With PBE, we obtain for CoTaN2 (P-6m2) a density of states within about 0.2 eV of the Fermi level of 0.956 states/eV per atom, a mean Fermi velocity of 1.730 10⁵ m/s, a spin polarisation near the Fermi level of -36.82 % and a largest spin moment on one atom of 2.202 μB.
With PBE+D3(BJ), we obtain for HfSeTe (P-6m2) (on the lattice of MoSeTe) a density of states within about 0.2 eV of the Fermi level of 0.693 states/eV per atom.